formula  symmetry  functional  remark  highest phonon wavenumber at q = 0 (without LO–TO splitting) [cm-1]
Tl2O2ClBr  #25  SevenNet-0+D3(BJ) (machine-learned potential)  without LO-TO splitting  463
SrAgCu2  #160  PET-MAD-S 1.6 (machine-learned potential)  without LO-TO splitting  195